Computed values

| compound | system | functional | remark | result |
|---|---|---|---|---|
| the reaction RhCl(PF3)2* + BH2* → Rh(PF3)2* + BH2Cl* on Rh(100) | - | optB88-vdW//rev-vdW-DF2 | this method puts whole depositions too far uphill; a bond is so stretched that an adsorbate may be little more than its pieces; a ligand is bound by another atom than usual | reaction energy (each species adsorbed separately) 0.73 eV |
| the reaction AlH(CH3)2* → Al(CH3)2* + H* on Al/Ni-terminated NiAl(110) precovered with 22.4 Ni per nm² | 0.94 nm² cell | RPBE//rev-vdW-DF2 | this method puts whole depositions too far uphill; the surface itself rearranges; the program warned about an electronic state; the layer rearranges into a higher form than its reference, and a lower one may exist; an adsorbed state may be short-lived; it may split as it lands | reaction energy (each species adsorbed separately) 0.44 eV |
| dissociation of adsorbed BHOC(CH3)(CHC(CH3)(O)) into acac* and BH* on Ir(100) | acac: acetylacetonate | r2SCAN+rVV10//rev-vdW-DF2 | not checked against measurements | reaction energy (each species adsorbed separately) -0.48 eV |
| the reaction SiH4* → SiH3* + H* on Mo(110) precovered with 2.3 (Cp) per nm² | 1.75 nm² cell | rev-vdW-DF2 | not checked against measurements; an adsorbed state may be short-lived; it may split as it lands | reaction energy (each species adsorbed separately) -0.44 eV |
| Si(100)-(2×1), with one Cl on each dimer atom | etch step ClF(g) → Cl (on the site's neighbour Si and a further Si) + F (on the site's own Si), with the surface's Si-Si parted, and Si-Cl formed (the first reaction of ClF near the Si-Si dimer bond of (*Si)2(*SiCl)SiCl), 1.18 nm² cell | HSE06-D3(BJ)//r2SCAN+rVV10 | not checked against measurements; a ligand bridges two atoms, which the equation doesn't show | reaction energy (from the separated reactants to the product) -2.60 eV |
| SiI3CH2CHCH2* → CH2CHCH2* + SiI3* on the Ni/Si-terminated NiSi(010) surface (b < a < c) | - | rev-vdW-DF2 | not checked against measurements; an adsorbate has partly split | reaction energy (each species adsorbed separately) -0.94 eV |
| the reaction HCHO* → HCO* + H* on Ru(0001) precovered with 2.9 tmm per nm² | 1.02 nm² cell, tmm: trimethylenemethane | r2SCAN+rVV10//rev-vdW-DF2 | not checked against measurements; an adsorbed state may be short-lived | reaction energy (each species adsorbed separately) -0.27 eV |
| CH3C(CH3)NCHCH(ads) → CH3C(CH3)N(ads) + C2H2(ads) on Ni2Al3(10-11) with Al termination | - | rev-vdW-DF2 | not checked against measurements | reaction energy (each species adsorbed separately) -0.96 eV |
| SiH3SiH2SiH2* → SiH3SiH2* + SiH2* on HfSi(210) (Si-term., b < c < a) | - | optB88-vdW//rev-vdW-DF2 | not checked against measurements; an adsorbate has partly split | reaction energy (each species adsorbed separately) -0.25 eV |
| the reaction CH3C(CH2)NH2* → CH3C(CH)NH2* + H* on Al/Cu-terminated θ-CuAl2(101) | - | r2SCAN+rVV10//rev-vdW-DF2 | not checked against measurements | reaction energy (each species adsorbed separately) -0.18 eV |
| the reaction AlH(CH3)2* + Ti(CH3)Cl3* → AlH(CH3)2Cl* + Ti(CH3)Cl2* on Al-terminated Al3Ti(110) | - | r2SCAN+rVV10//rev-vdW-DF2 | this method puts whole depositions too far uphill; may include the slab's own magnetism | reaction energy (each species adsorbed separately) 0.18 eV |
| dissociation of adsorbed SiFI3 into adsorbed SiI3 and F on Mo/Si-terminated tetragonal MoSi2(110) | - | RPBE//rev-vdW-DF2 | not checked against measurements | reaction energy (each species adsorbed separately) 0.12 eV |